Calculated properties

Compound, System, Method, Remark, Result
a-InGaZnO4 obtained at a quenching rate of 270 K ps⁻¹, "Zn atom (bonded to 4 O; to 5 O without the defect; 1.88 Å from the defect) at an O vacancy (charge 0; the missing O was bonded to 2 In and 2 Zn; nearest metals Zn at 1.5 Å, Zn at 1.9 Å, In at 1.9 Å, In at 2.4 Å and Ga at 3.5 Å)", LAK on r2SCAN geometries, such values missed their lab check; a learned potential made the glass, ⁶⁷Zn quadrupole coupling constant (C_Q) 19.4 MHz
a-InGaZnO (In:Ga:Zn = 1:1:4), "Zn atom (bonded to 3 O and 1 H; to 4 O without the defect; 1.72 Å from the defect) at an O vacancy holding one H (charge -1; as H on metal; the missing O was bonded to 1 In and 2 Zn; nearest metals Zn at 1.9 Å, Zn at 1.9 Å, In at 2.5 Å, Zn at 3.0 Å and Ga at 3.1 Å)", LAK on r2SCAN geometries, "such values missed their lab check; a learned potential made the glass; metals trap two of the electrons, and in HSE06 such forms are almost never as stable as charge +1; includes a lasting rearrangement of the glass; the sign means little, as η is near 1", ⁶⁷Zn quadrupole coupling constant (C_Q) 15.1 MHz
amorphous ternary oxide containing indium and zinc in a mole ratio of 1 to 3, "Zn atom (bonded to 4 O at 1.96 to 2.10 Å) (the higher in coupling of 2 such), melt-quench model no. 4, without defects", HSE06 on r2SCAN geometries, "such values missed their lab check; a learned potential made the glass; the sign means little, as η is near 1", ⁶⁷Zn quadrupole coupling constant (C_Q) 18.3 MHz
amorphous In-Ga-Zn oxide (In:Ga:Zn = 5:1:6), "Zn atom (bonded to 4 O at 1.91 to 1.99 Å) (the lower in coupling of 2 such), defect-free, quenched sample 2", HSE06 on r2SCAN geometries, such values missed their lab check; a learned potential made the glass, ⁶⁷Zn quadrupole coupling constant (C_Q) -15.3 MHz
a-InGaZnO (In:Ga:Zn = 3:1:2), "Zn atom (bonded to 4 O at 1.93 to 2.02 Å), melt-quench model no. 6, without defects", r2SCAN, such values missed their lab check; a learned potential made the glass, ⁶⁷Zn quadrupole coupling constant (C_Q) 15.2 MHz; electric-field-gradient (EFG) asymmetry η 0.82
a-InGaZnO (In:Ga:Zn = 1:1:2), "Zn atom (bonded to 4 O at 1.94 to 2.10 Å), melt-quench model no. 6, without defects", LAK on r2SCAN geometries, "such values missed their lab check; a learned potential made the glass; the sign means little, as η is near 1", ⁶⁷Zn quadrupole coupling constant (C_Q) 17.8 MHz